Simulation summary

With PBEsol, we obtain for GePtO4 (I41md) a formation energy of -1.16 eV/atom. Calculations on Br (Fmmm) (at 2 GPa) with LDA yield a lowest optical phonon at the zone centre (negative if imaginary) of -28.08 cm⁻¹. Calculations on LuCo₂Ge₂ (I4/mmm) with MACE-MPA-0 (machine-learned potential) yield a volume of 15.5 Å³/atom. Calculations on RhBiS (P2₁3) with r²SCAN yield a shear modulus (Hill average) of 67.18 GPa, a Young's modulus (Hill average) of 169.7 GPa, an elastic constant C11 of 231.8 GPa, an elastic constant C12 of 62.78 GPa and an elastic constant C44 of 57.59 GPa. With HSE06+BSE, we obtain for Mg5ZnO6 (P-3m1) (+2.25% biaxial strain in the (0001) plane) a binding energy of the lowest direct exciton of 0.641 eV and a refractive index at 589 nm with excitons of 1.912. Calculations on Rh₂AuZn₃ (Cmmm) with revTPSS yield a density of states within about 0.2 eV of the Fermi level of 0.201 states/eV per atom. Calculations on Ti₃GeTe₈ (P2) with MACE-MPA-0 (machine-learned potential) yield a formation energy of -0.45 eV/atom. Calculations on TaZr₂S₅Se (P3m1) with LDA yield a formation energy of -1.32 eV/atom. With r²SCAN, we obtain for Pt₂Ga₂Al (P-3m1) a phonon-limited resistivity at 300 K of 9.0 μΩ cm. With PBEsol, we obtain for Al₃InP₂Sb₂ (Cm) a mean electron effective mass of 0.37 m_e. Calculations on ZnGaPS (R3m) with PBEsol (remark: without LO-TO splitting) yield a highest zone-center phonon frequency of 373 cm-1. Calculations on SiGe (P-6m2) (at 6 GPa) with LDA yield a volume of 19.7 Å³/atom.